| Formula | Space group | System | Method | Remark | Result |
|---|---|---|---|---|---|
| α-Al₂O₃ | R-3c, #167 | Ta-for-Al substitution (Ta_Al), most stable geometry for each charge state | DFT-HSE06 | not checked against measurements | donor level (+1/0) above Ev 5.53 eV; linear pressure coefficient of ε(+1/0) − E_VBM 7 meV/GPa; pressure derivative of the (+1/0) level depth below the conduction-band minimum 44 meV/GPa |
| Al₇BN₈ | Cm, #8 | Ti-for-Al substitution (Ti_Al), ordered alloy, Wyckoff position 4b, coordinated by 4 N at an average distance of 1.90 Å | DFT-HSE06 | less sure for a partly filled d or f shell; the carriers may be the host's own; a charge may not be stable; the host's gap may be too narrow; this method missed its lab check | double acceptor level (-1/-2) above Ev 4.65 eV; double acceptor level (-1/-2) below Ec 0.40 eV |
| alpha-quartz GeO₂ | P3₁21, #152 | F-for-O substitution (F_O), most stable geometry for each charge state | DFT-HSE06 | not checked against measurements | transition level (+1/-1) above Ev 4.26 eV; linear pressure coefficient of ε(+1/-1) − E_VBM 7 meV/GPa; pressure derivative of the (+1/-1) level depth below the conduction-band minimum 49 meV/GPa |
| free-standing BiOCl monolayer with an O adatom | - | - | dielectric-dependent range-separated hybrid r2SCAN | the same atoms are lower as another defect; such values missed their lab check | acceptor ionization energy (0/-1) 2.26 eV; acceptor level (0/-1) below Ec 2.67 eV; position of the 0/-1 defect transition level relative to E_vac -6.55 eV; double acceptor level (-1/-2) above Ev 3.10 eV; double acceptor level (-1/-2) below Ec 1.83 eV; position of the -1/-2 defect transition level relative to E_vac -5.71 eV |
| zinc-blende GaP | - | antisite P on the Ga sublattice (P_Ga), most stable geometry for each charge state | DD-r2SCAN | not checked against measurements | double donor level (+2/+1) above Ev 1.06 eV; linear pressure coefficient of ε(+2/+1) − E_VBM 14 meV/GPa; pressure derivative of the (+2/+1) level depth below the conduction-band minimum -32 meV/GPa |
| Mo on S's site in free-standing monolayer MoS2 (2H) under 2% biaxial compression | - | - | dielectric-dependent range-separated hybrid r2SCAN | such values missed their lab check | donor level (+1/0) above Ev 0.97 eV; donor ionization energy (+1/0) 2.04 eV; position of the +1/0 defect transition level relative to E_vac -5.61 eV; acceptor ionization energy (0/-1) 1.97 eV; acceptor level (0/-1) below Ec 1.05 eV; position of the 0/-1 defect transition level relative to E_vac -4.61 eV |
| substitutional Cl on the Se site in freestanding 1T-PtSe₂ monolayer | - | - | rev-vdW-DF2 | such values missed their lab check | donor level (+1/0) above Ev 0.63 eV; donor ionization energy (+1/0) 0.67 eV; position of the +1/0 defect transition level relative to E_vac -5.23 eV; acceptor ionization energy (0/-1) 1.53 eV; acceptor level (0/-1) below Ec -0.23 eV; position of the 0/-1 defect transition level relative to E_vac -4.33 eV |
| substitutional W on the Hf site in freestanding 1T-HfS₂ monolayer | - | - | DFT-HSE06 | such values missed their lab check | double donor level (+2/+1) above Ev 0.23 eV; double donor level (+2/+1) below Ec 1.95 eV; position of the +2/+1 defect transition level relative to E_vac -6.83 eV; donor level (+1/0) above Ev 0.78 eV; donor ionization energy (+1/0) 1.41 eV; position of the +1/0 defect transition level relative to E_vac -6.28 eV |
| wurtzite CdS | - | Sb-for-Cd substitution (Sb_Cd) | r2SCAN+rVV10 with HSE06 band edges | a charge may not be stable; an unsure finite-size correction | triple donor level (+3/+2) above Ev 0.09 eV; triple donor level (+3/+2) below Ec 2.14 eV |
| alpha-Ga₂O₃ | R-3c, #167 | Pb-for-Ga substitution (Pb_Ga) | DFT-HSE06 | spin-orbit coupling matters here, and is left out; the host's gap may be too narrow; this method missed its lab check | transition level (+1/-1) above Ev 3.59 eV; transition level (+1/-1) below Ec 1.05 eV |
| diamond cubic Si | Fd-3m | C on Si's site next to Zn on Si's site, net spin 1 μB at charge -1 and 0 μB at charge -2 | HISS | this method missed its lab check | double acceptor level (-1/-2) above Ev 0.86 eV; double acceptor level (-1/-2) below Ec 0.56 eV |
| vanadium on W's site beside C on S's site in free-standing monolayer 2H-WS2 | - | - | DFT-HSE06 | such values missed their lab check | double acceptor level (-1/-2) above Ev 2.66 eV; double acceptor level (-1/-2) below Ec -0.30 eV; position of the -1/-2 defect transition level relative to E_vac -3.45 eV |
| Mn on Mo's site beside a vacancy of Te in free-standing monolayer 2H-MoTe2 | - | - | rev-vdW-DF2 | such values missed their lab check | donor level (+1/0) above Ev 0.02 eV; donor ionization energy (+1/0) 1.09 eV; position of the +1/0 defect transition level relative to E_vac -5.06 eV; acceptor ionization energy (0/-1) 0.60 eV; acceptor level (0/-1) below Ec 0.51 eV; position of the 0/-1 defect transition level relative to E_vac -4.48 eV |
| HfZrO₄ | Pc, #7 | Pt-for-Hf substitution (Pt_Hf), net magnetization 1 μB (q = -1), 0 μB (q = -2), metastable geometry for q = -1 | DFT-HSE06 | - | double acceptor level (-1/-2) above Ev 2.03 eV; double acceptor level (-1/-2) below Ec 3.58 eV |
| wurtzite AlN | - | Co at an interstitial site (Coᵢ) | G0W0 from r2SCAN + r2SCAN relaxation energies | a lower state may be missing; less sure for a partly filled d or f shell; the host's gap may be too narrow; not converged with the cell's size; not checked against measurements | acceptor ionization energy (0/-1) 5.06 eV |
| ferroelectric LiNbO₃ | R3c, #161 | Mo-for-Li substitution (Mo_Li) | DD-RSH-CAM | less sure for a partly filled d or f shell; an unsure finite-size correction; a charge may not be stable | transition level (+5/+4) above Ev 3.18 eV; transition level (+5/+4) below Ec 3.11 eV |
| cristobalite-like GeSe2 | I-42d | interstitial B | r2SCAN+rVV10 with HSE06 band edges | a lower state may be missing | acceptor ionization energy (0/-1) 1.34 eV; acceptor level (0/-1) below Ec 1.04 eV |
| B-Ta₂O₅ | - | Zn-for-Ta substitution (Zn_Ta) | DD-RSH-CAM | not converged with the cell's size; the carriers may be the host's own; a charge may not be stable | triple donor level (+3/+2) above Ev 1.47 eV; triple donor level (+3/+2) below Ec 4.18 eV |
| Si2ON2 | Cmc21 | As on N's site | G0W0 from r2SCAN + r2SCAN relaxation energies | the host's gap may be too narrow; the carriers probably lie mostly on the host's atoms; not converged with the cell's size; not checked against measurements | transition level (0/-2) above Ev 6.33 eV |
| CO on P's site in free-standing monolayer phosphorene | - | - | dielectric-dependent range-separated hybrid r2SCAN | depends on the cell's size; a charge is only barely stable; such values missed their lab check | donor level (+1/0) above Ev 0.04 eV; donor ionization energy (+1/0) 2.11 eV; position of the +1/0 defect transition level relative to E_vac -5.72 eV |
| ScAl₇N₈ | Cm, #8 | Zn at an interstitial site (Znᵢ), ordered phase of the alloy | G0W0 from r2SCAN + r2SCAN relaxation energies | a charge may not be stable; a lower state may be missing; not converged with the cell's size; the host's gap may be too narrow; not checked against measurements | double acceptor level (-1/-2) above Ev 5.55 eV |
| an adatom of Cl on free-standing monolayer 1T-HfSe2 | - | - | dielectric-dependent range-separated hybrid r2SCAN | such values missed their lab check | transition level (+1/-1) above Ev 0.62 eV; transition level (+1/-1) below Ec 1.43 eV; position of the +1/-1 defect transition level relative to E_vac -5.87 eV |
| alpha-GeSe | - | Ta-for-Ge substitution (Ta_Ge) | r2SCAN+rVV10 with HSE06 band edges | spin-orbit coupling matters here, and is left out; less sure for a partly filled d or f shell; a charge may not be stable | double acceptor level (-1/-2) above Ev 1.23 eV; double acceptor level (-1/-2) below Ec 0.12 eV |
| bixbyite In₂O₃ | Ia-3, #206 | pair made of a native O interstitial and a native O interstitial (Oᵢ–Oᵢ), most stable geometry for each charge state | DFT-HSE06 | the pair may not be bound; not checked against measurements | double donor level (+2/+1) above Ev 0.69 eV; linear pressure coefficient of ε(+2/+1) − E_VBM 0 meV/GPa; pressure derivative of the (+2/+1) level depth below the conduction-band minimum 37 meV/GPa |